First-principles data

We ran r2SCAN on tetragonal Na5Tm4Si4O16F (No. 82) and found that its strongest IR peak position is 938 cm^-1, its maximum IR mode intensity is 2477 km/mol, its summed IR intensity ΣI_IR is 17218 km/mol and its highest infrared-active longitudinal optical mode frequency is 1042 cm^-1.

We ran r2SCAN on trigonal SrAlGeH (No. 156) and found that its strongest IR peak position is 825 cm^-1, its maximum IR mode intensity is 3668 km/mol, its summed IR intensity ΣI_IR is 7249 km/mol and its highest infrared-active longitudinal optical mode frequency is 1375 cm^-1.

We ran r2SCAN+rVV10 and r2SCAN on triclinic C6H10N4O8S2Zn (No. 2) and found that its strongest IR peak position is 3349 cm^-1, its maximum IR mode intensity is 3798 km/mol, its summed IR intensity ΣI_IR is 17519 km/mol and its highest infrared-active longitudinal optical mode frequency is 3638 cm^-1.

We ran r2SCAN+U and HSE06 on tetragonal silver nickel fluoride (Ag3Ni2F7) (No. 139) and found that its strongest IR peak position is 510 cm^-1, its maximum IR mode intensity is 705 km/mol, its summed IR intensity ΣI_IR is 2390 km/mol and its highest infrared-active longitudinal optical mode frequency is 557 cm^-1.